{"compound": "YZnIn₆", "space_group": "P4/mmm, No. 123", "system": "Al dopant on an In site (site 1 of 2), on 1 of 24 sublattice sites", "method": "r²SCAN+SOC", "N(E) within ~0.4 eV of E_F [states/eV per atom]": 0.454}